Q: What does r2SCAN ΔSCF on r2SCAN+rVV10 geometries give for a Hf atom (bonded to 4 O, and to 2 O of the surface) of intact adsorbed Hf(OiPr)4 on hydroxylated m-HfO2(-111) with terminal and bridging OH coverages of 2.3 and 2.3 nm⁻² (surface coverage 0.57 nm⁻²) (remark: not checked against measurements; less sure for a transition metal in a compound)?
A: The core-level Hf 4f7/2 binding-energy shift (relative to Hf bonded to 4 O in gaseous Hf(OiPr)4) is -0.11 eV, the initial-state part of the Hf 4f7/2 shift (relative to Hf bonded to 4 O in gaseous Hf(OiPr)4) is 0.93 eV and the final-state (screening) part of the Hf 4f7/2 shift (relative to Hf bonded to 4 O in gaseous Hf(OiPr)4) is -1.04 eV.